Computed values

zirconium disilicide in No. 15, Ga_Si center (next to 2 Si and 6 Zr), 1 in 20 | DFT-r2SCAN | lattice parameter a: 3.697 Å | lattice parameter b: 14.88 Å | unit-cell edge length c: 3.671 Å | mean distance between the dopant and its 8 nearest neighbours: 2.746 Å | change in cell volume per atom: 0.449 %
AgCs2NbS4 in No. 70, (010) surface plane, 10.6 Å film | HISS+SOC | computed electronic band gap: 2.8 eV
BaO6SnSrTi in No. 216 | WC | modulus of rigidity (Hill average): 105.5 GPa | polycrystalline Young's modulus (Hill): 261.8 GPa | highest Gamma-point phonon wavenumber of the calculated cell: 785.0 cm-1 | Hill-averaged Poisson ratio: 0.241 | longitudinal wave speed cL in a polycrystal: 7.074 km/s | speed of sound (shear waves, polycrystal): 4.133 km/s
ordered InSiTe2.5S0.5, atomically thin sheet | vdW-DF3-opt2 (remark: doubtful) | ionization energy: 5.5 eV
CuPt9Zn2 in No. 123, Li_Zn center, 1 in 8 | DFT-PBEsol | energy of substitution: -0.3 eV
AlO3V in No. 11, (100) surface plane, 9.8 Å film | HISS (remark: not the ground state) | electron affinity χ: 3.4 eV
Ca2O8SeW in No. 13 | PET-OMat-S (machine-learned potential) | bulk elastic modulus: 74 GPa
Ge2PtTaZr in No. 8 | DFT (LDA) | electronic density of states near the Fermi level (within about 0.4 eV): 0.487 states/eV per atom
Ag2SnS2Te in Cmc21, (100) surface, 18.4 Å film | DFT-r2SCAN | electron affinity χ: 4.3 eV
beta-cristobalite silicon(IV) oxide in No. 122 | DFT-r2SCAN | energy at which optical absorption first reaches 10 per micrometre: 8.476 eV | R(589 nm): 3.578 % | index of refraction at 589 nm: 1.467 | imaginary refractive index (589 nm): 0.000 | index of refraction at 193 nm: 1.581 | imaginary refractive index (193 nm): 0.000; vs experiment: SiO2 (quartz, P3121): refractive index 1.55 (rounded)
Cs4CuRbSb2 in No. 166, (10-10) surface plane, 9.1 Å film | HSE12 | ionization energy: 1.5 eV
F6RaRh in No. 166, (11-20) surface plane, 3.8 Å film | DFT-HSE06 | ionization energy: 8.4 eV
Ta3NbGa2 in Amm2 | DFT-r2SCAN | electronic density of states near the Fermi level (within about 0.4 eV): 0.765 states/eV per atom | mixing enthalpy with respect to I4/mmm Nb2Ga and I4/mmm Ta2Ga: -0.400 meV atom⁻¹
KHBr2 in P63/mmc, neutral H interstitial, 32-atom cell | DFT-r2SCAN (remark: doubtful: two programs disagree under PBEsol) | computed maximum bandgap in the neighbourhood of the Fermi energy: 3.611 eV | computed E_LUMO − E_HOMO: 1.183 eV
La4Ni3PtSn2 in No. 8 | MACE-MPA-0 (machine-learned potential) | mean atomic volume: 24 Å^3/atom
Bi2CaIn2 in No. 194, Ta_Ca center, 1 in 6 | DFT-HSE06 (remark: doubtful: it includes the strain energy of another functional's geometry) | energy of substitution: 5.4 eV
BaGa2Mg5 in No. 71, neutral Va_Ba center, 32-atom cell, from the pure elements | PET-OMat-S (machine-learned potential) | energy of formation: 2.6 eV
AuPd6Pt in No. 123, Ni_Pt center, 1 in 4 | MACE-MPA-0 (machine-learned potential) | energy of substitution: 0.3 eV
B2NAs in C2 | rev-vdW-DF2 | computed electronic band gap: 1.4 eV
barium metavanadate in No. 12 | HISS | computed electronic band gap: 5.2 eV
ordered AlP0.4As0.4Sb0.2 in No. 160 | DFT (LDA) | computed electronic band gap: 0.4 eV
AlAu3Ga4Y2 in No. 21, Li_Ga center (site 3 of 3), 1 in 12 | DFT-r2SCAN | electronic density of states near the Fermi level (within about 0.4 eV): 0.369 states/eV per atom
BaBi2O6 in No. 162 | DFT (LDA) | ΔEf: -1.6 eV atom⁻¹
CrO4Sn in No. 119 | PBEsol+DMFT | largest lasting magnetic moment of any d shell in the paramagnetic regime: 1.957 Bohr magnetons | max. instantaneous d moment: 2.365 Bohr magnetons
C2N2Nb3Zr in No. 123, Pb_Zr center, 1 in 4 | DFT-r2SCAN | lattice parameter a: 3.195 Å | unit-cell edge length c: 9.102 Å | mean distance between the dopant and its 6 nearest neighbours: 2.361 Å | change in cell volume per atom: 2.341 %
NiPd2Sc4Zn in No. 166, (11-20) surface plane, 4.6 Å film | DFT-r2SCAN | surface energy per unit area: 1.3 J m⁻²
Y3Au2Ge4 in C2/m | PET-OMat-S (machine-learned potential) | bulk elastic modulus: 82 GPa
GeSe3Sr in No. 12 | DFT-r2SCAN | lattice parameter a: 12.36 Å | lattice parameter b: 9.467 Å | unit-cell edge length c: 4.844 Å | mass per unit volume: 4.661 g/cc | mean NN distance: 2.508 Å | cell angle beta (conventional cell): 92.81 °
AuBaMg2Si in No. 107 | DFT-PBEsol | ΔEf: -0.5 eV atom⁻¹
CuMg6Pd2 in No. 164 | EAM (force field) | elastic stiffness coefficient c11: 107.6 GPa | elastic stiffness coefficient c12: 47.41 GPa | elastic stiffness coefficient c13: 30.73 GPa | elastic stiffness coefficient c33: 104.5 GPa | elastic stiffness coefficient c44: 15.38 GPa
NbCo6Al5 in Cmmm, (010) surface, 6.1 Å film | SevenNet-l3i5 (machine-learned potential) | surface energy per unit area: 1.8 J m⁻²
TaRu3 in P63/mmc, (0001) surface, 6.5 Å film | DFT-HSE06 | electron work function: 4.5 eV